Calculated properties

crystal, space group, method, mean electron mass [electron masses]
TeSeO6, P21/c, PBE, 0.67